Computed values

Cu$_{4}$In$_{3}$Sn$_{3}$BiSb (Pm) by HSE06 hybrid DFT -> density of states within about 0.4 eV of the Fermi energy 0.313 states/eV per atom
ordered AlP$_{0.5}$As$_{0.5}$ (P-6m2), Ge at the As position (GeAs), 1 in every 9 substituted by r²SCAN+SOC -> density of states within about 0.4 eV of the Fermi energy 0.191 states/eV per atom
BaSr$_{2}$Pb$_{2}$Nb$_{4}$O$_{15}$ (P3m1) by DFT (PBEsol) -> formation energy per atom -2.67 eV/atom
γ-GaSe (R3m), Bi substituting for Ga (site 1 of 2), 1 in 14 by r²SCAN+D3(BJ) -> unit-cell parameter a 3.831 Å, lattice parameter c 23.96 Å, doped-site bond distance d$_{avg}$, averaged over the 4 nearest neighbours 2.810 Å, per-atom volume change ΔV/V$_{0}$ 3.465 %